Simulation summary

Cr₅Al (space group P4/mmm), (110) face, 4.1 Å thick film by r2SCAN meta-GGA (remark: doubtful) -> net spin moment 0.75 μB per atom
Co₂Ag₃Al₃ (space group Cm) by DFT (PBEsol) -> net spin moment 0.10 μB per atom
CoCu (space group R-3m), (10-11) face, 8.5 Å thick film by DFT (PBEsol) -> net spin moment 0.81 μB per atom
Pt₂Ni₈Ga (space group C2/m) by mTASK -> net spin moment 0.56 μB per atom
U₂Ni₂In (space group P4/mbm), (100) face, 7.4 Å thick film by r2SCAN meta-GGA (remark: doubtful: the cell isn't fully relaxed) -> net spin moment 1.09 μB per atom
WIrCo₂ (space group Cmcm) by mBEEF -> net spin moment 0.43 μB per atom
TiIrCoSi (space group F-43m), (110) surface, 10.4 Å film by HSE06 hybrid DFT (remark: not the ground state) -> net spin moment 0.33 μB per atom
RuBiO₄ (space group Cmcm) by MGGAC -> net spin moment 0.22 μB per atom
IrCo (space group I4₁/amd), (001) face, 9.3 Å thick film by HISS -> net spin moment 1.06 μB per atom
CoTi2Se4 (space group C2/m), (001) surface, 10.7 Å film by r2SCAN meta-GGA -> net spin moment 0.39 μB per atom
Mn₅Fe, thin (010)-oriented layer, roughly 11 Å in thickness, outermost Mn sites occupied by V by DFT (PBEsol) (remark: doubtful) -> net spin moment 0.04 μB per atom
Cs₂NaMnH₆ (space group P-3m1), (11-20) face, 9.3 Å thick film by LDA+SOC -> net spin moment 0.20 μB per atom